Simulation summary

zincblende GeSi, Na in an interstitial position, ordered cell, defect charge +1, defect density 1e20 cm⁻³, scattering by free carriers not included
functional: HSE06 (partly with r²SCAN force constants) + T-matrix and Boltzmann transport
remark: the same calculation in r2SCAN missed its lab check on dopants that give free carriers; the real, disordered material conducts heat much less well
reduction of the lattice thermal conductivity at 300 K: 33 %
added thermal resistivity at 300 K: 3.7 m K/kW

cubic indium oxide, Al atom occupying an In lattice site, In position of site symmetry S6, defect charge +2, defect density 1E20/cm³, electron-phonon scattering not included
functional: PBEsol (partly with r²SCAN force constants) + T-matrix and Boltzmann transport
remark: the same calculation in r2SCAN missed its lab check on dopants that give free carriers; the defect's scattering is probably a little low; rough, as an atom is too loosely held to be harmonic
reduction of the lattice thermal conductivity at 300 K: 29 %
added thermal resistivity at 300 K: 32 m K/kW

MgO in Fm-3m, vacancy on O's site, neutral, 1e20 defects/cm³
functional: PBEsol (partly with r²SCAN force constants) + T-matrix and Boltzmann transport
remark: the same calculation in r2SCAN missed its lab check; the change in the bonds probably reaches beyond the atoms calculated; a lower structure may have been missed; this charge state may not be the stable one
reduction of the lattice thermal conductivity at 300 K: 7.6 %
added thermal resistivity at 300 K: 1.5 m K/kW

boron nitride in F-43m, Ni in an interstitial position, defect conc. 1E20/cm3, q = +2, 2 unpaired e⁻, excl. free-carrier scattering
functional: PBEsol (partly with r²SCAN force constants) + T-matrix and Boltzmann transport
remark: the same calculation in r2SCAN missed its lab check on dopants that give free carriers; the defect's scattering is probably a little low; leaves out scattering by the defect's spin or reorientation; rough, as a distortion around the defect is nearly unstable
reduction of the lattice thermal conductivity at 300 K: 71 %
added thermal resistivity at 300 K: 2.8 m K/kW

c-silicon, substitutional Tl, defects of charge -1 at 1 × 10²⁰ cm⁻³, no scattering by free electrons or holes
functional: HSE06 (partly with r²SCAN force constants) + T-matrix and Boltzmann transport
remark: the same calculation in r2SCAN missed its lab check on dopants that give free carriers
reduction of the lattice thermal conductivity at 300 K: 65 %
added thermal resistivity at 300 K: 11 m K/kW

cubic BAs in F-43m, O on As's site, charge +1, O relaxed off the site, no free-carrier scattering, 1e20 defects/cm³
functional: r²SCAN + T-matrix and Boltzmann transport
remark: this method missed its lab check on dopants that give free carriers
reduction of the lattice thermal conductivity at 300 K: 93 %
added thermal resistivity at 300 K: 9.2 m K/kW

α-alumina, O vacancy, q = +2, defect density 1×10²⁰ cm⁻³, without phonon-carrier scattering, orientational average
functional: r²SCAN + T-matrix and Boltzmann transport
remark: this method missed its lab check on dopants that give free carriers; the defect's scattering is probably a little low; a lower structure may have been missed; this charge state may not be the stable one
reduction of the lattice thermal conductivity at 300 K: 17 %
added thermal resistivity at 300 K: 5.2 m K/kW

β-silicon nitride in P63/m, Nb atom occupying a Si lattice site, q = +1, defect density 1×10²⁰ cm⁻³, without phonon-carrier scattering, orientational average
functional: HSE06 (partly with r²SCAN force constants) + T-matrix and Boltzmann transport
remark: the same calculation in r2SCAN missed its lab check on dopants that give free carriers; the defect's scattering is probably a little low; may not be converged in the phonon mesh; this method makes the pure crystal's conductivity far too high; a defect's relative effect may be much too large
reduction of the lattice thermal conductivity at 300 K: 63 %

α-Ga2O3 in R-3c, P on O's site, charge -1, no free-carrier scattering, 1e20 defects/cm³, averaged over directions
functional: HSE06 (partly with r²SCAN force constants) + T-matrix and Boltzmann transport
remark: the same calculation in r2SCAN missed its lab check on dopants that give free carriers; the defect's scattering is probably a little low
reduction of the lattice thermal conductivity at 300 K: 22 %
added thermal resistivity at 300 K: 19 m K/kW

c-boron phosphide, Cr atom occupying a B lattice site, defect conc. 1E20/cm3, q = +1, 2 unpaired e⁻, excl. free-carrier scattering
functional: r²SCAN + T-matrix and Boltzmann transport
remark: this method missed its lab check on dopants that give free carriers; leaves out scattering by the defect's spin or reorientation
reduction of the lattice thermal conductivity at 300 K: 68 %
added thermal resistivity at 300 K: 4.6 m K/kW

aluminum antimonide in F-43m, In atom occupying an Al lattice site, charge state 0, 1×10²⁰ defects per cm³
functional: PBEsol (partly with r²SCAN force constants) + T-matrix and Boltzmann transport
remark: the same calculation in r2SCAN missed its lab check
reduction of the lattice thermal conductivity at 300 K: 42 %
added thermal resistivity at 300 K: 18 m K/kW

diamond-cubic Ge in Fd-3m, Hf on Ge's site, neutral, Hf relaxed off the site, like an interstitial beside a vacancy, 1e20 defects/cm³
functional: HSE06 (partly with r²SCAN force constants) + T-matrix and Boltzmann transport
remark: the same calculation in r2SCAN missed its lab check; rough, as its electronic state depends on the k-points
reduction of the lattice thermal conductivity at 300 K: 73 %
added thermal resistivity at 300 K: 42 m K/kW